Computed values

## SrV₂O₅ (Pmmn)
spin-polarised G₀W₀@HSE06 (with PBEsol+U's spin-orbit coupling added) results
CBM spin splitting (G0W0+SOC, HSE06 starting point): 0.00 eV
SOC-corrected G₀W₀ bandgap (HSE06 starting point): 3.95 eV
HSE06+G0W0+SOC energy of the lowest empty d level relative to the conduction band minimum: 0.00 eV

## Ca3Sn2O7 (Cmc21)
r2SCANh results
theoretical direct band gap: 4.46 eV
ρ: 5.03 g/cm^3
decomposition energy (negative if stable): 24 meV atom⁻¹

## TiPdSi (Pnma)
DFT (r2SCAN) results
shear modulus of elasticity: 94 GPa
tensile modulus: 241 GPa

## YI₂Cl (C2/m)
r2SCAN+rVV10 results
shear modulus of elasticity: 5 GPa
tensile modulus: 12 GPa